Calculated properties

low-density amorphous InGaZnO4 (5.53 g/cm³), O atom (bonded to 2 Ga and 1 Zn; 2.57 Å from the defect) at an O vacancy holding two H (charge +2; as one H on metal and a hydroxyl; the missing O was bonded to 1 Ga and 2 Zn; nearest metals Ga at 2.1 Å, Zn at 2.2 Å, Zn at 2.5 Å, Zn at 3.3 Å and Ga at 3.9 Å); DFT-r2SCAN (remark: not checked against measurements; a learned potential made the glass; without the cell's charged background, about 0.2 eV higher per unit of positive charge; with the core hole its sign may differ); initial-state O 1s binding-energy shift (relative to its element's mean in the defect-free film): -0.13 eV; initial-state O 1s binding-energy shift (relative to the same atom without the defect): 0.14 eV